According to PBEsol, tetragonal KCsSe (No. 131) has an incompressibility of 15 GPa.
At the LDA level, Al4AsP3 (P3m1) shows an incompressibility of 85 GPa.
According to PBEsol, triclinic ordered RuAl<sub>0.75</sub>In<sub>2.25</sub> (No. 1) has an incompressibility of 100 GPa.
At the PET-OMat-S (machine-learned potential) level, monoclinic InCd<sub>2</sub>AgSe<sub>4</sub> (No. 8) shows an incompressibility of 42 GPa.
At the r2SCAN level, tetragonal Nb<sub>2</sub>Si (No. 140) shows an incompressibility of 201 GPa.
At the HSE06 level, rhombohedral PtCoSi<sub>4</sub> (No. 166) shows an incompressibility of 184 GPa.
According to PET-OMat-S (machine-learned potential), hexagonal Ni<sub>3</sub>Ti<sub>3</sub>GeSi<sub>2</sub> (No. 189) has an incompressibility of 160 GPa.
According to PBEsol, ScZn2 (P6/mmm) has an incompressibility of 87 GPa.
At the MACE-MPA-0 (machine-learned potential) level, orthorhombic ordered BaMg<sub>1.5</sub>Cd<sub>0.5</sub>Sb<sub>2</sub> (No. 21) shows an incompressibility of 28 GPa.
At the PBEsol level, B1 BaSe shows an incompressibility of 40 GPa. When it is measured, the bulk modulus is 39.6 GPa (298 K, isothermal).
According to MACE-MPA-0 (machine-learned potential), monoclinic Li<sub>3</sub>TlKI<sub>5</sub> (No. 8) has an incompressibility of 11 GPa.
At the PET-MAD-S 1.6 (machine-learned potential) level, monoclinic SnZrSe<sub>2</sub>Te<sub>2</sub> (No. 12) shows an incompressibility of 19 GPa.